Calculated properties

CO/a-HfO2 (6.7 F nm⁻²) (coverage 0.84 per nm², intact) was studied in ωB97M-V//r²SCAN+rVV10 (remark: not checked against measurements; one small patch, and a learned potential made the glass; the surface is metastable, as it has a lower form), where its adsorption energy, negative when adsorption is favourable equals -0.55 eV. Within r²SCAN+rVV10, HfCp2Cl2 adsorbed on TiN(111), with a full layer of NH in the places of the next N (coverage 1.08 per nm², intact) (remark: not checked against measurements; an idealized termination) is found to have an adsorption energy, negative when adsorption is favourable of -0.85 eV.